Calculated properties

CsCd4Sb2I3 in P-4m2 / DFT-HSE06 / calculated minimum direct band gap 1.70 eV / calculated band gap with SOC 1.50 eV
IrLa2NiSi6 in No. 99 / r2SCAN+rVV10 / net magnetization 0.00 μ_B/atom
LaO6SbTi in No. 149 / DD-r2SCANH with spin-orbit coupling / calculated energy band gap 5.64 eV
Tc5Ti in No. 189 / DFT-r2SCAN / volume 14.5 Å³/atom
YbRh2P2 in I4/mmm / phonons alone in PBEsol, at 300 K / electronic mean free path ℓ at T = 300 K 8.1 nm
Al2MgS2Se2 in No. 166 / a fit to the RPA's screening (on r2SCAN's bands) / range-separation parameter μ 1.21 Å⁻¹
LuO3Sb in No. 160 / DFT-HSE06 / calculated minimum direct band gap 4.82 eV
AuK6NaSe3 in No. 186, element: K / r2SCAN+rVV10, harmonic / square root of the one-axis MSD of potassium atoms at 298 K calculated with the r²SCAN functional 0.174 Å